Computed values

intermetallic Ca2IrRh3 (space group R-3m, rhombohedral), Mn replacing Ir, 1 of 4 replaced; r2SCAN+rVV10 (remark: doubtful: it includes the strain energy of another functional's geometry); substitution energy -0.22 eV
lithium thallium fluoride (LiTl4F5) (space group I4/m, tetragonal), S replacing F (2-fold site), 1 of 15 replaced; HSE06 hybrid DFT (remark: doubtful: it includes the strain energy of another functional's geometry); substitution energy 5.47 eV
calcium cobalt boride (CaCo3B2) (space group P6/mmm, hexagonal), Lu replacing Ca, 1 of 6 replaced; r2SCAN+SOC; substitution energy -1.07 eV
stannite Cu2MnSnSe4 (space group I-42m), Sb substituting for Sn, 1 in 4; PET-OMat-S (machine-learned potential); substitution energy 0.85 eV
platinum germanide (Pt3Ge2) (space group Cmcm, orthorhombic), Sc replacing Ge (7-fold site), 1 of 12 replaced; r2SCAN meta-GGA; substitution energy -1.25 eV
intermetallic La3Ru2Zn9 (space group C2/m, monoclinic), Y replacing La (17-fold site), 1 of 6 replaced; r2SCAN meta-GGA; substitution energy -0.16 eV
A15 Ti3Pt, As replacing Ti, 1 of 24 replaced; r2SCAN+SOC (remark: doubtful: it includes the strain energy of another functional's geometry); substitution energy -0.23 eV
magnesium aluminum selenide (MgAl2Se4), Cd replacing Al in a sheet, 1 of 8 replaced; SevenNet-0+D3(BJ) (machine-learned potential); substitution energy 1.24 eV
Sr2PtNSb (space group P4/mmm), Ca substituting for Sr, 1 in 12; PET-MAD-S 1.6 (machine-learned potential); substitution energy 0.09 eV
intermetallic Au5CuBi (space group P4/mmm, tetragonal), Ag replacing Bi, 1 of 4 replaced; AM05 (remark: doubtful: it includes the strain energy of another functional's geometry); substitution energy 0.40 eV
potassium lithium iodide (K2Li3I5) (space group C2/m, monoclinic), Zn replacing Li (4-fold site), 1 of 9 replaced; HSE06 hybrid DFT; substitution energy 3.03 eV
chalcopyrite AgAlS2, Lu replacing Ag, 1 of 8 replaced; PET-OMat-S (machine-learned potential); substitution energy -0.53 eV
Ge8SSe7 (space group Cm), Sb substituting for Se (site 1 of 5), 1 in 14; rVV10; substitution energy 1.60 eV
CsSrCO3F (space group Amm2), Lu substituting for Sr, 1 in 4; DFT (PBEsol) (remark: doubtful: it relaxed to a cell whose proportions differ from the given one's by over 8%); substitution energy 2.49 eV
Li4Ca3Si2N6 (space group C2/m, monoclinic), O replacing N (4-fold site), 1 of 12 replaced; SevenNet-l3i5 (machine-learned potential); substitution energy -1.99 eV
Bi2Sb2Se3Te3, As replacing Se (3-fold site) in a sheet, 1 of 6 replaced; optB86b-vdW (remark: doubtful: it includes the strain energy of another functional's geometry); substitution energy 1.30 eV
K2H2AlOF5 (space group Cmcm), Co substituting for Al, 1 in 4; DFT (PBEsol); substitution energy 7.47 eV
Pb3SnS4 (space group Pmn21), N substituting for S (site 2 of 3), 1 in 16; vdW-DF-cx (remark: doubtful: it includes the strain energy of another functional's geometry); substitution energy 2.93 eV
Cs2CdS2 (space group Ibam), Ga substituting for Cd, 1 in 6; HSE06 hybrid DFT; substitution energy 1.14 eV
titanium molybdenum sulfide (TiMo2S6) (space group Cm, monoclinic), vanadium replacing Mo (site 2 of 2), 1 of 6 replaced; r2SCAN+D3(BJ); substitution energy -0.12 eV
Hf2Zr2S3Se5 (space group P1, triclinic), As replacing Se (site 4 of 5), 1 of 10 replaced; r2SCAN+D3(BJ)-ATM (remark: doubtful: it includes the strain energy of another functional's geometry); substitution energy 2.29 eV
intermetallic Nb4W2RuCu (space group R-3m, rhombohedral), Mo replacing W, 1 of 8 replaced; PET-OMat-S (machine-learned potential); substitution energy -0.25 eV
delta-Cr, Y substitutional (12-fold site), 1 of 32 replaced; r2SCAN meta-GGA; substitution energy 4.66 eV
intermetallic SrY2Al9 (space group R-3m, rhombohedral), K replacing Sr, 1 of 4 replaced; r2SCAN meta-GGA; substitution energy 1.37 eV